Calculated properties

We ran PBEsol on r²SCAN geometries on germanium diffusion by exchange with a vacancy in AuAl2 [Fm-3m, No. 225] (on Al's site, paired with a vacancy of Al) (remark: not checked against measurements; activation energies built on it missed their lab check) and found that its migration energy for three-dimensional diffusion is 0.99 eV and its energy of the highest solute–vacancy exchange transition state above the lowest-energy solute–vacancy pair is 0.99 eV. We ran r²SCAN+rVV10//rev-vdW-DF2 on solid Re(C8H7)(CO)3 (C8H7 has SMILES C1=Cc2ccc[c-]2C1) (molecular crystal, space group P-1, 2 formula units per primitive cell) (remark: the same calculation in rev-vdW-DF2 missed its lab check on differences between like compounds) and found that its static-lattice sublimation energy is 112.5 kJ mol⁻¹ and its molar enthalpy of sublimation at T = 298 K is 106.9 kJ mol⁻¹.